First-principles data

Formula  Space group  System  Functional  Result
InPd<sub>2</sub>La<sub>3</sub>Mg<sub>3</sub>(10-10) surface  P-62m  film thickness 19.6 Å  r2SCAN  density of states within about 0.2 eV of the Fermi energy 0.738 states/eV per atom
IrZrBa  P4/nmm  -  LDA  density of states within about 0.2 eV of the Fermi energy 0.988 states/eV per atom
Zn<sub>4</sub>Au<sub>3</sub>Rh<sub>2</sub>(10-10) surface  P-3m1  film thickness 14.8 Å  vdW-DF3-opt1  density of states within about 0.2 eV of the Fermi energy 0.351 states/eV per atom
Fe2Co3  R-3m  (0001) surface, 12.1 Å film  PBEsol  density of states within about 0.2 eV of the Fermi energy 0.870 states/eV per atom; electron spin polarization in an energy window around E<sub>F</sub> -67.70 %; highest spin moment of any atom 2.655 μ_B; orbital moment m<sub>orb</sub> of the most strongly magnetic element 0.050 μ_B